Computed values

crystal & space group & case & theory & remark & result \\
\hline
Se$_{12}$Ta$_{7}$ & #12 & 2D form, 1 ML & r2SCAN+D3(BJ) & - & work function 5.50 eV \\
Mg$_{3}$Ni$_{4}$Sc & #123 & neutral scandium vacancy, 32-atom supercell, referenced to the pure elements & SevenNet-l3i5 (machine-learned potential) & - & defect formation energy 2.70 eV \\
Br$_{4}$CsGa & #62 & neutral gallium vacancy, 24 atoms per supercell & optB88-vdW & - & calculated widest gap near the Fermi level 1.268 eV; calculated gap between filled and empty levels 0.348 eV \\
TaTiMo2Al12 & Fmmm & - & PBEsol & - & density of states within about 0.4 eV of the Fermi level 0.388 states/eV per atom \\
ZrTi4Se10 & P-3m1 & neutral Ti vacancy (site 1 of 2), 45-atom cell, from the pure elements & PET-MAD-S 1.6 (machine-learned potential) & doubtful: it includes the strain energy of another functional's geometry & defect formation energy 7.07 eV \\
geikielite (MgTiO3) & R-3 & Cd substituting for Ti, 25% Cd & HLE17 & - & net spin moment of the cell 2 μB; largest spin moment on one atom 0.519 μB \\
AgInTe$_{2}$ & #122 & rhenium-for-silver substitution, 1 of 10 replaced & r²SCAN & doubtful: the moment doesn't fit the electron count, so bands are partly filled on this k-mesh & calculated gap between filled and empty levels 0.000 eV \\
As$_{5}$In$_{8}$P$_{3}$ & #160 & neutral arsenic vacancy (site 5 of 5), 48 atoms per supercell & HSE06 & - & calculated widest gap near the Fermi level 0.262 eV; calculated gap between filled and empty levels 0.000 eV; largest spin moment on one atom 0.098 μB \\
ScFe12 & I4/mmm & - & PBEsol & - & lattice constant a 8.086 Å; lattice constant c 4.600 Å \\
Ba4BiTeO & Cmcm & neutral Ba vacancy (13-fold site), 28-atom cell & HSE06 & - & density of states within about 0.4 eV of the Fermi level 0.370 states/eV per atom \\
AlGa$_{2}$In$_{2}$Sb$_{5}$ & #119 & - & WC & doubtful: the gap is so narrow that the bands may be crossed or inverted & calculated smallest direct gap 0.016 eV \\
MoGaO3 & C2/c & (010) surface, 9.1 Å film & r²SCAN & not the ground state & mean distance to the nearest neighbour 1.886 Å; distance between the film's outermost nuclei 8.246 Å; shortest distance between two atoms 1.712 Å \\